4H-carborundum, Si on the C site (Si_C), 4H polytype, charge 0, C3v symmetry, atom: the defect's Si, with 4 Si as neighbours; DFT (r2SCAN); largest eigenvalue of the on-site force-constant matrix (all other atoms held fixed): 28.8 eV/Å²; self-force constant along the middle principal axis with the rest of the lattice frozen: 27.8 eV/Å²; smallest eigenvalue of the on-site force-constant matrix with all other atoms held fixed: 27.7 eV/Å²
diamond cubic Si (Fd-3m), interstitial O next to interstitial O, charge 0, Cs symmetry, atom: the other of the defect's two O, with 2 Si as neighbours; DFT (r2SCAN); largest eigenvalue of the on-site force-constant matrix (all other atoms held fixed): 49.2 eV/Å²; self-force constant along the middle principal axis with the rest of the lattice frozen: 12.4 eV/Å²; smallest eigenvalue of the on-site force-constant matrix with all other atoms held fixed: 1.98 eV/Å²
monoclinic HfO2 (P21/c), C on O's site next to Si on Hf's site, charge +4, at a 3-fold site of O, C1 symmetry, atom: the defect's C, with 2 O and 1 Si as neighbours; DFT (r2SCAN); largest eigenvalue of the on-site force-constant matrix (all other atoms held fixed): 69.3 eV/Å²; self-force constant along the middle principal axis with the rest of the lattice frozen: 58.1 eV/Å²; smallest eigenvalue of the on-site force-constant matrix with all other atoms held fixed: 16.6 eV/Å²
low quartz (silicon(IV) oxide), defect pair of interstitial F and interstitial H (Fᵢ–Hᵢ), charge 0, C1 symmetry, atom: the defect's F, with 1 Si as neighbours; DFT (r2SCAN); largest eigenvalue of the on-site force-constant matrix (all other atoms held fixed): 34.7 eV/Å²; self-force constant along the middle principal axis with the rest of the lattice frozen: 5.78 eV/Å²; smallest eigenvalue of the on-site force-constant matrix with all other atoms held fixed: 4.99 eV/Å²